Simulation summary

compound; symmetry; case; method; result; lab value
lanthana; Pnma; -; DFT-r2SCAN; heat of formation -3.7 eV/atom; La2O3 (P-3m1): formation enthalpy -1794.1 kJ/mol (298 K)
Fr2Tl3I5(010); C2/m; 10.1 Å thin film; DFT-PBEsol; computed band gap Eg 2.9 eV; -